Calculated properties

Task: estimate the r²SCAN on r²SCAN+rVV10 geometries result for an O atom (bonded to C, and to Hf of the surface) of intact adsorbed dicobalt hexacarbonyl tert-butylacetylene on fluorinated monoclinic HfO2(-111), with 18.3 F per nm² (coverage 0.76 per nm²) (remark: the surface is metastable, as it has a lower form; a bond of the surface opens).
Answer: ground-state Bader charge of O -1.24 e

Q: What does hybrid DFT (HSE06) give for C on O's site in rutile SnO2 in P42/mnm (charge +3, spin 1/2, about C1 symmetry, nucleus: O with 3 Sn at 2.03 to 2.12 Å, 2.75 Å from the atom with the most spin) (remark: this charge is never the stable one; a lower, rearranged state exists)?
A: The spin-up minus spin-down p occupation in the atom's PAW sphere is 0.046 electrons.

Task: estimate the DFT (r2SCAN) result for an O atom (bonded to 1 In, 1 Ga and 2 Zn; 2.90 Å from the defect) at an O vacancy holding one H (charge +1; as H on metal; the missing O was bonded to 2 Ga and 1 Zn; nearest metals Ga at 1.7 Å, Zn at 2.2 Å, Ga at 2.2 Å, Zn at 2.8 Å and Ga at 3.2 Å) in In-Ga-Zn oxide (amorphous, 2:3:1 metal atomic ratio) (remark: such values missed their lab check; a learned potential made the glass; includes a lasting rearrangement of the glass).
Answer: C_Q (e²qQ/h) of ¹⁷O 3.16 MHz and η_Q 0.73

Q: What does rev-vdW-DF2 give for gaseous Au(PCl3)Cl (from the crystal with space group P21/c, 4 formula units per primitive cell)?
A: The μ is 4.97 D, the lowest harmonic frequency is 55 cm⁻¹, the average Au–Cl bond length is 2.245 Å and the average Au–P bond length is 2.194 Å.